AlSb, zinc atom occupying an aluminum lattice site, defect charge of -1 by r²SCAN -> Zn-Sb bond length (4 nearest Sb atoms) 2.64 Å, Zn–Sb bond-stretching force constant (4 nearest Sb neighbours) 3.9 eV/Å²
zinc-blende GaSb in F-43m, Zn on Ga's site, charge -1 by HSE06 -> Zn-Sb bond length (4 nearest Sb atoms) 2.62 Å, Zn–Sb bond-stretching force constant (4 nearest Sb neighbours) 4.4 eV/Å²